At the HSE06 + Boltzmann transport with a constant relaxation time level, tetragonal tungsten silicide (r2SCAN structure) (remark: the same calculation in r2SCAN missed its lab check on Hall coefficients for a constant mean free path) shows an ordinary low-field Hall coefficient R_H for B ∥ a at 295 K (negative for electrons) of -9.31 ×10⁻¹⁰ m³/C, a normal Hall coefficient at 295 K in a weak magnetic field parallel to c (negative for n-type conduction) of 41.8 ×10⁻¹⁰ m³/C and a direction-averaged ordinary low-field Hall coefficient R_H at 295 K (negative for electrons) of 7.71 ×10⁻¹⁰ m³/C.